YNiZn4 [P-6m2, hexagonal] | r²SCAN | formation energy: -0.3 eV atom⁻¹
TiTaO3 [P1, triclinic] | r²SCAN+U | calculated density: 7.83 g/cm³ | energy relative to competing phases: 79 meV per atom
CaCrC [P63/mmc, hexagonal] | r²SCAN | V/N: 15 Å³/atom
MoCuAsS [R3m] | r²SCAN+rVV10 | calculated density: 6.80 g/cm³ | cohesion energy: 4.41 eV atom⁻¹
GeTeSe [P2/m, monoclinic] | r²SCAN+rVV10 | net magnetic moment μ: 0.0 Bohr magnetons per atom
La2AlCr2N5 [P21/c, monoclinic] | r²SCAN | formation energy: -1.2 eV atom⁻¹
PON [I212121, orthorhombic] | r²SCAN | calculated density: 2.72 g/cm³ | energy relative to competing phases: -56 meV per atom | cohesion energy: 4.96 eV atom⁻¹
Fe2MoO6 [C2, monoclinic] | r²SCAN+U | net magnetic moment μ: 0.0 Bohr magnetons per atom
Ca2Si [Pbcm, orthorhombic] | HSE06 | calculated band gap: 0.7 eV; vs experimental value: Ca2Si (Pnma): band gap = 0.9 eV (298 K, from conductivity slope or optical absorption edge, not stated which)
VSe2 [F-43m, cubic] | r²SCAN+rVV10 | calculated band gap: 0.0 eV
LuAl3O6 [P212121, orthorhombic] | r²SCAN | V/N: 9 Å³/atom
BaCrS3 [Immm, orthorhombic], (112) facet | r²SCAN | γ_surf: 0.2 J/m^2
Ni2O(SO4)2·9H2O [P1] | r²SCAN+rVV10 | calculated density: 2.42 g/cm³ | cohesion energy: 3.85 eV atom⁻¹
Mn5GaSe8 [F-43m, cubic] | r²SCAN | magnetic polarization (J = μ_0M) from r2SCAN: 0.45 T
Sr3Sc3Sb4 [C2/m, monoclinic] | r²SCAN | formation energy: -1.1 eV atom⁻¹
CeMoO3 [Pnma] | a test of r²SCAN+U's magnetic order (no splitting calculated) (remark: not an altermagnet, but too close in energy to one to be ranked) | mean AM spin splitting at the HSE06 level: 0.000 eV